Computed values

HSE06 ΔSCF on r²SCAN+rVV10 geometries run on pristine am-Al2O3 surface, surface Al atom (bonded to 4 O, and to O of the adsorbate; 1.1 Å below the adsorbate-free surface's top heavy atom) beside intact adsorbed MeOH, θ = 0.90 nm⁻² (remark: one small patch, and a learned potential made the glass; at best metastable, as a reacted form is lower) finished: core-level Al 2p3/2 binding-energy shift (relative to the substrate's own line) = 0.42 eV
HSE06 at r²SCAN's lattice run on hexagonal La2O3 (space group P-3m1), Si on La's site next to a vacancy of O, charge +2, at a 6-fold site of O, C1 but nearly Cs symmetry, local vibrational mode: the 2nd highest of 4, mainly a stretch of O-Si (remark: its lab check passed, but had no case like this) finished: harmonic wavenumber = 863 cm-1
HSE06 hybrid DFT run on C on N's site with added H near the interface of Si3N4 on the polar faces of GaN, 1.4 Å into the GaN from interface 1, the Ga face, (0001), of GaN against Si3N4 (remark: one site in one model; its depth differs with its charge; not checked against measurements) finished: binding energy (positive if bound) relative to a free H atom (charge 0 before and after) = 4.37 eV, binding energy (positive if bound) relative to a free H atom (Fermi level at the VBM of GaN) = 4.03 eV, binding energy (positive if bound) relative to a free H atom (Fermi level at mid-gap of GaN) = 3.79 eV, binding energy (positive if bound) relative to a free H atom (Fermi level at the CBM of GaN) = 2.19 eV
B3LYP-D4/C-PCM with no outer waters run on aqueous [Ru(C2H6NO)(C2H7NO)(H2O)2]²⁺ ion, octahedral, doublet, ligand bound by 1 alcohol O, 1 alcohol OH and 2 amine N, protonated at coordinated alcohol O; ligand, in any protonation state: ethanolamine finished: O-H bond length of the most positive H = 0.971 Å, zero-point energy = 642.7 kJ/mol, coordination number of Ru = 6
r2SCAN meta-GGA run on GaAs (gallium arsenide) (space group F-43m), Cd on Ga's site at the Ga core of the 90° Shockley partial, Burgers vector 1/6⟨112⟩, line along ⟨110⟩, glide plane (111), core structure: glide set, with the double-period reconstruction, one defect per 16.0 Å of line (remark: this method missed its lab check in Si; includes the potential of a charged line, which depends on the cell) finished: binding energy to the dislocation (positive if they attract, Fermi level at mid-gap, charge +1 at the core and -1 in the bulk) = 0.33 eV, binding energy to the dislocation (positive if they attract, charge -1) = 0.23 eV
ωB97M-V//ωB97X-D3(BJ) (ωB97X-V for some structures) run on the gas-phase abstraction Ru(CH2CHCHCH2)(PhEt) + O → Ru(cyclo[C(CH2CH2)CHCHCHCHCH])(CH2CHCHCH2) + OH, PhEt: ethylbenzene finished: Eckart tunneling factor at the highest transition state (100 °C) = 1, Eckart tunneling factor at the highest transition state (200 °C) = 1, Eckart tunneling factor at the highest transition state (300 °C) = 1, Eckart tunneling factor at the highest transition state (400 °C) = 1
transition-state theory on RPBE with r²SCAN+rVV10's prefactor run on individual Ni adatom at the Mg(0001) B-step with triangular microfacets (remark: the same calculation in r2SCAN+rVV10 missed its lab check on barriers; the adatom is metastable, as it's lower once it enters or rearranges the surface; the prefactor is assumed, and may be tenfold off; only a scale, as the barrier is under 3 kT) finished: rate per path of descending the step by exchange (25 °C) = 2.8e+12 s⁻¹, rate per path of descending the step by exchange (100 °C) = 2.8e+12 s⁻¹, rate per path of descending the step by exchange (250 °C) = 2.8e+12 s⁻¹, rate per path of descending the step by exchange (400 °C) = 2.8e+12 s⁻¹
r2SCAN meta-GGA run on a-In–Ga–Zn–O with cation ratio In:Ga:Zn = 1:1:2, O atom (bonded to 2 In and 1 Ga at 1.81 to 2.12 Å), quenched sample no. 8, free of defects (remark: such values missed their lab check; a learned potential made the glass) finished: quadrupole coupling C_Q of ¹⁷O = 4.96 MHz, field-gradient asymmetry η = 0.42
PBEsol on HSE06 geometries run on ZnO (zinc oxide), Li–Li complex (Li_Zn–Li_Zn), charge -1, spin 1/2, about C1 symmetry, nucleus: O with 3 Zn at 1.93 to 1.94 Å and 1 Li at 1.95 Å, 3.0 Å from the atom with the most spin finished: isotropic ¹⁷O hyperfine coupling a = -4.09 MHz, axial ¹⁷O hyperfine coupling b (A∥ = a + 2b) = -9.04 MHz, quadrupole coupling eQVzz/h of ¹⁷O = 2.24 MHz, net spin on the atom (in its Voronoi cell) = 0.055 electrons
r²SCAN+rVV10 run on layered hexagonal (held flat) GaN with Be on 4.17% of the cation sites and Si on 4.17% of the cation sites, stress-free, one quasi-random Ga44Be2Si2N48 cell finished: mean Bader charge of Ga = 1.71 e, mean Bader charge of Be = 1.74 e, mean Bader charge of Si = 3.12 e, mean Bader charge of N = -1.76 e
HSE06 ΔSCF on r²SCAN geometries run on amorphous Ga2O3 (a-Ga2O3), Ga atom (neighbours O at 1.83, 1.86 and 1.87 Å; H at 1.63 Å; nearest metal Ga at 3.09 Å; 1.63 Å from the defect) at interstitial H (charge -1; as H on metal; nearest metals Ga at 1.6 Å, Ga at 1.8 Å, Ga at 3.3 Å, Ga at 3.3 Å and Ga at 3.4 Å) (remark: not checked against measurements; a learned potential made the glass; usually not the lowest form at this charge; without the cell's charged background, about 0.2 eV higher per unit of positive charge) finished: core-level Ga 2p binding-energy shift (relative to its element's mean in the defect-free film) = 0.00 eV
r²SCAN on r²SCAN+rVV10 geometries run on hydroxylated monoclinic HfO2 (001) facet with 7.6 μ-OH groups per nm², F atom (bonded to Si, and to Hf of the surface) of intact adsorbed SiF4, θ = 0.95 nm⁻² finished: Bader charge of F (ground state) = -0.81 e, Bader charge of F (with the core hole, counting its charge) = -0.04 e, adsorbate's gain of Bader electrons with the core hole (which overstates the charge transfer) = 0.17
RPBE on r²SCAN geometries run on TiC (titanium carbide) (space group Fm-3m), Ge incorporated on the Ti sublattice (Ge_Ti) (remark: not checked against measurements) finished: solution energy (against bulk Ge and bulk Ti) = 5.93 eV
optB88-vdW on rev-vdW-DF2 geometries run on bare tetragonal SrTiO3(001), SrO-ended, ordered monolayer of the amine C4H11N (R-NH2 → RNH2*, R = butyl) (remark: not checked against measurements; a small difference, which magnifies errors) finished: reaction energy per added molecule (on going from 3.30 to 4.95 per nm², negative if favourable) = -1.1 eV
optB88-vdW//rev-vdW-DF2 run on the reaction SiH3N(CH3)2* → N(CH3)2* + SiH3* on Ni/Si-terminated NiSi(111) precovered with 3.5 N(CH3)2 per nm², 1.16 nm² cell (remark: the same calculation in rev-vdW-DF2 missed its lab check on clean surfaces' barriers; the barrier may be far too high, as the path may not begin at the reactant's lowest pose; the layer rearranges into a higher form than its reference, and a lower one may exist; getting through the layer probably has a higher barrier) finished: energy of the transition state relative to the gas-phase reactant = 0.47 eV
r²SCAN+rVV10 run on a-SiCN:H with 21 at.% H (modeled as Si46N32C26H28), reaction Si-C + HCl → Si-Cl + H-C of one molecule with one Si-C bond, at one 1.96 Å bond picked for a low transition state and as typical, with the attacked Si bonded to 2 N and 2 C, and the leaving C to 1 H and 3 Si at angles of 106°, 114° and 120° to the bond (remark: this method missed its lab check on reaction energies; the glass is a bond-switching model; this glass's gap and easiest reactions may be those of defects) finished: reaction energy (from the free gas and the empty glass, negative if favourable) = -1.29 eV
HSE06 on r²SCAN geometries run on GaN (gallium nitride) (space group P6_3mc), In on Ga's site at the threading edge (a-type) dislocation, Burgers vector 1/3⟨11-20⟩, line along [0001], glide plane (1-100), core structure: 8 ring, one defect per 10.4 Å of line (remark: the same calculation in r2SCAN missed its lab check in Si; the clean core has a lower form, which was corrected for) finished: binding energy to the dislocation (positive if they attract, charge 0) = 1.33 eV
RPBE run on h-boron nitride, C–vacancy complex (C_B–V_B), at the experimental lattice constant, q = -1, point group Cs finished: bond length C-N (the shortest at the defect) = 1.279 Å
rev-vdW-DF2 with HSE06 band edges run on GaP (gallium phosphide), Nb incorporated on the Ga sublattice (Nb_Ga), chemical potentials referenced to the elemental phases (remark: not checked against measurements) finished: formation energy with Fermi level in mid gap = 1.83 eV, most stable charge with Fermi level in mid gap = 0.00 e
ωB97M-V//ωB97X-D3(BJ) run on the gas-phase oxygen transfer Rh(MeCp) + N2O → RhO(MeCp) + N2 (remark: this method missed its lab check on activation energies; a far lower saddle may exist) finished: activation enthalpy at 298 K (from separated reactants, triplet path) = -38.6 kJ/mol
HSE06 on r²SCAN geometries run on amorphous In2O3 (a-In2O3), In atom (bonded to 6 O; 2.99 Å from the defect) at interstitial H (charge +1; as a hydroxyl; nearest metals In at 2.4 Å, In at 2.6 Å, In at 2.7 Å, In at 2.9 Å and In at 3.0 Å) (remark: such values missed their lab check, which had only other elements; a learned potential made the glass) finished: quadrupole coupling C_Q of ¹¹⁵In = 244 MHz
HSE06-D3(BJ)//r²SCAN+rVV10 run on clean GaSb(110) surface, etch step *SbH + HCl(g) → Cl (on 1 Ga) + *SbH-H (HCl splitting its H-Cl bond; once the site has reacted with 1 HCl), 1.58 nm² slab model (remark: not checked against measurements) finished: activation barrier (from the adsorbed state) = 0.84 eV, transition-state energy (relative to the separated reactants) = 0.18 eV, reverse barrier = 0.63 eV
DD-RSH-CAM run on Mg3CdTe4 (space group P-43m), Ni on Cd's site, an ordered alloy (remark: this method missed its lab check on levels) finished: zero phonon line (hole capture at charge -1) = 3.18 eV, relaxation energy (hole capture at charge -1) = 0.20 eV, mean phonon energy (hole capture at charge -1) = 31 meV, lower bound on the Huang Rhys factor (hole capture at charge -1) = 6.4, classical barrier to nonradiative capture (hole capture at charge -1) = 11.15 eV, emission peak if radiative (hole capture at charge -1) = 2.98 eV
RPBE//rev-vdW-DF2 run on the reaction Al(N(CH3)2)2(acac)* → Al(N(CH3)2)(acac)* + N(CH3)2* on Al/Ru-terminated RuAl(110), acac: acetylacetonate (remark: this method puts whole depositions too far uphill) finished: reaction energy (each species adsorbed separately) = -0.65 eV
transition-state theory with Eckart tunneling on ωB97M-V//ωB97X-D3(BJ) run on gas-phase abstraction Ir(EtCp)(CO)2 + Cl → Ir(cyclo[C(CH2CH2)CHCHCHCH])(CO)2 + HCl (remark: not checked against measurements; the pair may be trapped as a complex) finished: log10 of the reaction probability per collision (100 °C, high-pressure limit) = -1.3, log10 of the reaction probability per collision (200 °C, high-pressure limit) = -1.6, log10 of the reaction probability per collision (300 °C, high-pressure limit) = -1.8, log10 of the reaction probability per collision (400 °C, high-pressure limit) = -1.9
r²SCAN+rVV10 run on single W adatom on Ru(0001) with Mg in a quarter of its top layer (remark: not checked against measurements; the program warned about an electronic state; the slab's magnetism may be an artefact; the added element's arrangement is assumed) finished: barrier for exchange with a surface atom = 2.885 eV
HSE06 hybrid DFT run on HfZrO4 (HZO) (space group Pc), Y incorporated on the Zr sublattice (Y_Zr), polar orthorhombic phase, Hf and Zr in alternate (001) planes, charge 0, spin 1/2, about C1 symmetry, nucleus: Hf with 7 O at 2.09 to 2.24 Å, 2.11 Å from the atom with the most spin (remark: a lower, rearranged state exists; the isotropic part lacks core polarization) finished: isotropic ¹⁷⁷Hf hyperfine coupling a = -18.9 MHz, axial ¹⁷⁷Hf hyperfine coupling b (A∥ = a + 2b) = -0.63 MHz
r2SCAN meta-GGA run on amorphous In-Ga oxide (In:Ga = 3:1), O atom (bonded to 4 In; to 3 In without the defect; 3.73 Å from the defect) at an O vacancy with one H 3.7 Å away (charge -1; as H on metal; the missing O was bonded to 2 In and 1 Ga; the metals nearest to the vacant site are In at 2.0 Å, In at 2.0 Å, In at 3.4 Å, In at 3.4 Å and In at 3.5 Å) (remark: such values missed their lab check; a learned potential made the glass; metals trap two of the electrons, and in HSE06 such forms are almost never as stable as charge +1) finished: quadrupole coupling C_Q of ¹⁷O = -1.33 MHz, field-gradient asymmetry η = 0.36
ωB97X-D3(BJ) run on the gas-phase protolysis ReCl5 + (CH3)3CNH2 → Re((CH3)3CNH)Cl4 + HCl finished: reaction entropy at 298 K and 1 bar = -26.6 J/(mol K), zero-point contribution to the reaction enthalpy = -10.6 kJ/mol
TASK on r²SCAN geometries run on InGaZnO4 (R3m) with Y on 11.1% of the Zn sites (1.4×10²¹ cm⁻³), crystal with Ga and Zn in separate layers, periodic array of neutral dopants, at the undoped r2SCAN lattice, no spin-orbit coupling (remark: not checked against measurements) finished: band velocity relative to the undoped band's (corrected for the array's band folding, at the Fermi surface) = 1, spectral weight kept by the unfolded band (at the Fermi surface) = 97 %, share of the band on Y (at the Fermi surface) = 0.9 %, share of the band on the replaced atom before doping (at the Fermi surface) = 0.8 %
HSE06 on r²SCAN+rVV10 geometries run on nonpolar layered hexagonal AlN in which the layers are held flat and yttrium substitutes for 16.7% of all cations while occupying only alternate basal layers, relaxed lattice, Al40Y8N48 simulation cell (remark: not checked against measurements) finished: energy relative to the wurtzite phase = 253.1 meV per formula unit
HSE06 on r²SCAN+rVV10 geometries run on polar orthorhombic (Pca21) Hf0.25Zr0.75O2 with Mg on 3.12% of the cation sites and compensating vacancies on 1.56% of the O sites, no applied stress, one quasirandom Zr24Hf7MgO63 supercell, lowest-energy route found for polarity inversion of 32 f.u., path unconstrained finished: calculated band gap (at the transition state) = 5.59 eV